Calculated properties

[DFT-PBEsol] tialite (Al₂TiO₅), biaxial ε∥ = +1.5%, (100) plane (remark: without LO-TO splitting): highest phonon wavenumber at q = 0 (without LO–TO splitting) = 847 1/cm
[AM05] rhombohedral Ba₂SrIn₄O₉ [R32]: computed Eg = 1.65 eV
[DFT-r2SCAN] tetragonal TiAgAu [I4mm]: a-axis length = 3.415 Å, c = 8.684 Å, D_calc = 11.57 g cm⁻³, average distance from each atom to its closest neighbor = 2.802 Å
[DFT-r2SCAN] trigonal VTa₄NbC₆ [P-3m1]: atomic volume = 10.8 A^3/atom
[DFT-r2SCAN] orthorhombic Ag₁₀PtAu [Fmmm]: atomic volume = 17.1 A^3/atom
[DD-PBE0] RbYTe2 [P63/mmc]: computed Eg = 2.20 eV
[HSE06+D3(BJ)] Hf3TeSe [Cmcm]: computed Eg = 0.00 eV
[DFT-r2SCAN] orthorhombic MnCoPtNi [Pmmm], biaxial ε∥ = -1.5%, (001) plane: density of states within about 0.2 eV of the Fermi energy = 0.534 states/eV per atom, avg. Fermi velocity vF = 5.132 10⁵ m/s, spin polarization around the Fermi energy = -33.07 %, largest local spin magnetic moment μ_spin = 3.804 Bohr magnetons, strain-induced change in total energy = 3.992 meV per atom, mean in-plane stress (negative in compression) = -3.401 GPa